Calculated properties

Compound  Symmetry  Functional  Volume [Å³/atom]
Hf3TiO8  C222  PBEsol  13